Simulation summary

| Formula | Symmetry | Functional | Calculated band gap [eV] |
|---|---|---|---|
| Ca2RhZnO6 | C2/m | r2SCAN | 0.17 |